| crystal | space group | system | functional | remark | result |
|---|---|---|---|---|---|
| p(2×2)-O/Ir(111) (0.25 ML, fcc hollow) | - | C atom (in C4H10Al; bonded to 2 H, C and Al) of reacted AlEt3 (split into C4H10Al (on Ir and O) and C2H5 (on O)), at a coverage of 0.98/nm² | r2SCAN on r2SCAN+rVV10 geometries | other products may be lower | ground-state Bader charge of C -0.63 e; Q_Bader of C (final state, incl. core-hole charge) -1.29 e; Bader electrons gained by the adsorbate upon core-hole creation (overestimates the charge transfer) 0.43 |
| pre-reaction complex of the gas-phase insertion WOF4 + SiH2 → WO(SiH2F)F3 | - | S = 0 | ωB97X-D3(BJ) | - | d(W–F) for the bond broken by the reaction 1.84 Å; W-F Mayer bond order (bond broken by the reaction) 1.04; d(W–Si) for the bond formed by the reaction 3.68 Å; Mayer bond order of the W–Si bond formed in the reaction 0.12; d(Si–F) for the bond formed by the reaction 4.16 Å; Mayer bond order of the Si–F bond formed in the reaction 0.00 |
| clean W(110) | - | reaction MoCl5 → MoCl4* + Cl* at a full inhibitor layer of 1-hexyne (bound by BuCCH → C6H9* + ½ H2; 5.4 per nm²), less one molecule per cell,, A = 1.48 nm² per cell | optB88-vdW//r2SCAN+rVV10 | not checked against measurements; an unconfirmed saddle; other bonds change too; the adsorbed precursor is ionized, so this holds only at about one per cell; the inhibitors move aside, over an unknown barrier; the top may be a constrained point on the way into the layer | energy barrier with respect to the adsorbed state 0.62 eV |
| zinc indium gallium oxide (ZnInGaO4) | R3m, rhombohedral | Fe at the In position (FeIn), ordered structure, charge state +2, 3 unpaired electrons, free-carrier scattering neglected, defect concentration 1 × 10²⁰ cm⁻³ | HSE06 (partly with r2SCAN force constants) + T-matrix and Boltzmann transport | the same calculation in r2SCAN missed its lab check on dopants that give free carriers; the defect's scattering is probably a little low; leaves out scattering by the defect's spin or reorientation; the change in the bonds probably reaches beyond the atoms calculated; the real, disordered material conducts heat much less well | average inverse phonon lifetime due to defects at 0.5 THz 0.037 ns⁻¹; average inverse phonon lifetime due to defects at 1 THz 0.52 ns⁻¹; average inverse phonon lifetime due to defects at 1.5 THz 2.6 ns⁻¹; average inverse phonon lifetime due to defects at 2 THz 8.9 ns⁻¹; average inverse phonon lifetime due to defects at 3 THz 59 ns⁻¹; average inverse phonon lifetime due to defects at 4 THz 100 ns⁻¹ |
| amorphous oxide with a metal composition of In:Ga:Zn = 1:2:1 | - | Ga atom (bonded to 5 O; 3.32 Å from the defect) at interstitial H (charge +1; as a hydroxyl; nearest metals Ga at 2.5 Å, Ga at 2.5 Å, In at 2.6 Å, Ga at 2.9 Å and Ga at 3.3 Å) | r2SCAN | not checked against measurements; a learned potential made the glass; without the cell's charged background, about 0.2 eV higher per unit of positive charge; with the core hole its sign may differ | Ga 1s binding energy shift in the initial-state approximation, relative to the Ga mean in the pristine film -0.10 eV; initial-state contribution to the Ga 1s binding energy shift, referenced to the same atom with no defect present -0.05 eV |
| dissociation of adsorbed CH2NH into adsorbed CH2N and H on Rh(111) | - | - | harmonic transition-state theory on r2SCAN+rVV10//rev-vdW-DF2 | the same calculation in rev-vdW-DF2 missed its lab check on barriers; the slab's lower magnetic state isn't used | log10 of the rate constant of the forward reaction in s⁻¹ at 200 °C 4.2; log10 of the rate constant of the forward reaction in s⁻¹ at 300 °C 5.8; log10 of the rate constant of the forward reaction in s⁻¹ at 400 °C 7.0; log10(k_rev/s⁻¹) at 300 °C, per site at unit coverages 2.1; log10 of the reactive sticking probability at 300 °C 0.0 |
| surface reaction Al(CH2CHCH2)(CH3)2_ads → Al(CH2CHCH2)(CH3)_ads + CH3_ads at the Al/Ni-terminated (110) surface of NiAl | - | - | rev-vdW-DF2 | - | TS Al···C distance (bond cleavage) 2.89 Å; transition-state imaginary-mode wavenumber with immobile slab atoms, sign dropped 70 cm-1; q_Bader(ads) at the TS -0.14 e; zero-point energy correction to the forward activation energy -0.03 eV |
| Σ11 (113)[1-10] symmetric tilt grain boundary in rock-salt MgO | - | - | PBEsol | not checked against measurements | GB energy 2.577 J/m^2 |
| (0001) face of ruthenium with 25% of its hcp hollows filled by oxygen in a 2×2 superstructure | - | surface Ru atom (bonded to 9 Ru, and to N of the adsorbate; 1.1 Å below the adsorbate-free surface's top heavy atom; one of 2 alike) beside intact adsorbed Sn(NMe2)4, at a coverage of 0.99/nm² | r2SCAN on r2SCAN+rVV10 geometries | at best metastable, as a reacted form is lower; a bond of the surface opens | ground-state Bader charge of Ru 0.17 e; Q_Bader of Ru (final state, incl. core-hole charge) -0.13 e; initial-state Ru 3d5/2 CLS range over like atoms (max − min) 0.11 eV |
| clean Al(111) | - | reaction SiMe3* → SiMe2* + Me* (further dissociation; following SiMe3(NMe2) → SiMe3* + NMe2*; the grafted Si is bonded to one Al of the surface), A = 1.10 nm² per surface cell | r2SCAN+rVV10 | - | ZPE correction to the activation barrier, measured from the start of the path -0.04 eV |
| a free-standing (110) film of 8 cation layers cut from monoclinic (P21/c) HfO2 | - | with 1 HCl taken up on each face per 38 Å² cell | PBEsol on r2SCAN+rVV10 geometries | not checked against measurements | surface energy γ (mean of both faces, relative to the crystal and free HCl at 0 K) 0.6 J/m^2; relative energy ΔE taking the bulk m-phase (P21/c) and isolated HCl at 0 K as zero 171.5 meV per cation; adsorption energy per HCl relative to the bare film (negative if favorable) -2.245 eV |
| hydrolysis of the Si–O bond in the SiO2 cluster model SiF3-OSi(OSiH3)3 by H2O in aqueous solution | - | in neat water with 3 additional explicit waters, associative route | ωB97M-V/SMD//B3LYP-D4 | this method missed its lab check | Gibbs free energy of the reactant complex relative to the separated reactants at 25 °C 11.4 kJ/mol; ΔG_TS1 relative to the sum of the isolated reactants (Si–O bond making, T = 25 °C) 23.4 kJ/mol; free energy of intermediate 1 (adduct) at 25 °C with respect to the separated reactants 0.8 kJ/mol; ΔG of TS2 vs. separated reactants (H transfer, 25 °C) 8.2 kJ/mol; G(INT2, adduct) − G(separated reactants) at 25 °C -5.1 kJ/mol; ΔG(separated reactants → H-transfer TS3) at 25 °C 16.7 kJ/mol |